formula	symmetry	system	functional	minimum optical phonon frequency ω_min at the Γ point (imaginary modes negative) [cm^-1]
TiWVC3	P3m1	-1% biaxial strain in the (10-10) plane	GGA-PBEsol	124.5